DFT results

We ran PBEsol on SnTiSi2O8 (Cmmm) and found that its hole mass (harmonic mean over directions) is 1.521 m_e.

We ran PBE on a sheet of TaPtS4 and found that its lowest optical phonon at the zone centre (negative if imaginary) is -99.49 cm⁻¹.